{"formula": "Ba2SrSc4O9", "sg": "R-3m", "xc": "DFT (PBEsol)", "remark": "doubtful: the cell and its end members may not have kept one structure", "mixing energy relative to Ba3Sc4O9 and Sr3Sc4O9 in the R-3m structure [meV per atom]": 12.15}